{"compound": "CoSi", "space_group": "P213", "system": "randomly placed Si atoms on Co sites, 12.0 per 100 lattice sites, or 24% of the Co sites", "method": "DFT-PBEsol", "remark": "the lattice partly rebuilt itself on relaxing; a cell changed shape, which a film might not allow; not fully relaxed", "typical nearest-neighbor distance d(Co–Co) [Å]": 2.64, "typical distance d(Co–Si) to the closest Si atom [Å]": 2.26, "typical nearest-neighbor distance d(Si–Si) [Å]": 2.47}